Compound	Case	Theory	H-B Mayer bond order (extra bond between the reactants)	sum of Hirshfeld charges on the atoms of the first reactant [e]
pre-reaction complex of the gas-phase ligand exchange TiH$_{3}$F + BH$_{3}$ → TiH$_{4}$ + BH$_{2}$F	singlet	ωB97X-D3(BJ)	0.71	0.10